scalar-relativistic CCSD(T) run on an isolated pair of neutral N and Se atoms, lowest electronic state found, relative to the separate atoms (remark: not checked against measurements) finished: interaction energy (0.4 Å apart) = 955.6 eV, interaction energy (0.45 Å apart) = 683.7 eV, interaction energy (0.5 Å apart) = 501.3 eV, interaction energy (0.7 Å apart) = 174.7 eV, interaction energy (0.8 Å apart) = 106.9 eV, interaction energy (0.9 Å apart) = 62.72 eV